Calculations on NCCN adsorbed on Ir(211) with rev-vdW-DF2 yield a d_min(N–Ir), adsorbate N to surface Ir of 2.03 angstrom, a d_min(C–Ir), adsorbate C to surface Ir of 2.12 angstrom, a longest N–C bond in the adsorbed species of 1.44 angstrom and a C–C bond length in the adsorbate of 1.42 angstrom.